Calculated properties

Q: What does r²SCAN give for a (131) slab of Sc6SeS5 [C2/m] (top layer Sc, then Sc4SeS5)?
A: The outward displacement of the outermost Sc atoms relative to the slab centre is -0.25 angstrom.

Q: What does r2SCAN+rVV10 give for TaBSe [R-3m]?
A: The E_f is -0.88 eV atom⁻¹.

Task: estimate the r²SCAN result for a (111) slab of HoS [Fm-3m] (top layer Ho, then S).
Answer: work function φ 3.89 eV

Q: What does HSE06 give for a carbon–aluminum defect pair (CSi–AlSi) in diamond cubic Si [Fd-3m] (remark: shallow levels aren't counted)?
A: The sole stable charge state q is -1 e.

Task: estimate the r2SCAN with HSE06 band edges result for hydrogen at an interstitial site (H_i) in monoclinic Bi4Ti3O12 (under the most favorable growth conditions for the defect) (remark: further charges may be stable).
Answer: formation energy (charge +1, Fermi level at VBM) -1.49 eV and formation energy (charge -1, Fermi level at VBM) 4.96 eV

Q: What does r²SCAN give for a (112) slab of YCr2SiC [Cmcm] (top layer Cr, then Si)?
A: The work function φ is 4.07 eV.

Task: estimate the r²SCAN result for a randomly mixed alloy of YxLa1−xOF (x = 0.238) [P4/nmm].
Answer: mean first-shell distance R for Y–O pairs 2.27 angstrom, mean first-shell distance R for Y–F pairs 2.55 angstrom, mean first-shell distance R for La–O pairs 2.38 angstrom and mean first-shell distance R for La–F pairs 2.61 angstrom

Task: estimate the r²SCAN result for a (010) slab of Nb4RhIr3 [Pmmm] (top layer Nb2RhIr, then Nb2Ir2).
Answer: work function φ 4.42 eV

Q: What does r²SCAN give for the (100) surface of Cs3PuO4(OH)2·3H2O [C2/c] (ending in half a plane of CsO over H, from the bulk band edges)?
A: The ionization potential (IP) is 5.04 eV.

Task: estimate the r2SCAN+rVV10 result for a (101) slab of AgCu2SbTe4 [I-42m] (top layer Ag, then Te and, on the other side, top layer Te, then Cu, Te and Sb).
Answer: mean surface energy γ 0.49 J m⁻² and mean surface stress (f_xx + f_yy)/2 (tension positive) 0.0 N/m

Q: What does HSE06 give for a magnesium–fluorine defect pair (MgZr–FO) in monoclinic ZrO2?
A: The metastable (0/-) defect level above the top of the valence band is 0.75 eV and the metastable (0/-) defect level below the bottom of the conduction band is 4.45 eV.

Q: What does r2SCAN with HSE06 band edges give for substitutional oxygen on the sulfur site (OS) in Ga2S3 [Imm2] (site 2a: 0 0 0.24)?
A: The number of singly occupied orbitals in the +1 charge state is 1, the number of singly occupied orbitals in the 0 charge state is 0.00 and the number of singly occupied orbitals in the -2 charge state is 0.00.

Q: What does HSE06 give for a (11-1) slab of Sn2OF5 [C2/m] (top layer F, then F, F, Sn and F, from the bulk band edges)?
A: The CBM depth below vacuum is 6.39 eV.

Task: estimate the r²SCAN result for the (310) surface of ScIn(PO4)2 [I-4m2] (ending in O (out of InPO2) over O, O, ScP and O, from the bulk band edges).
Answer: ionization potential (IP) 8.48 eV

Q: What does HSE06 give for the (110) surface of BaGa2O3S [Imm2] (ending in O over O and BaGa2, from the bulk band edges)?
A: The ionization potential (IP) is 7.21 eV.

Task: estimate the r²SCAN result for the (111) surface of Heusler Pd2HfSn [Fm-3m] (ending in Sn over Pd and, on the other side, ending in Pd over Hf).
Answer: mean surface energy γ 1.47 J m⁻² and mean surface stress (f_xx + f_yy)/2 (tension positive) 1.6 N/m